Calculated properties

## hcp Ru(0001) / about 10 Å of melt-quenched Ta / hcp Ru(0001) junction, lowest-energy structure of 3 small-cell samples, stack written from bottom to top, close-packed directions parallel
GGA-PBEsol results
remark: the same calculation in r2SCAN missed its lab check; a learned potential made the glass
W$_{sep}$,rigid at the weakest cut: 5.57 J m⁻²
rigid work of separation (between the lower Ru and the Ta): 5.90 J/m²
rigid work of separation (between the Ta and the upper Ru): 5.86 J/m²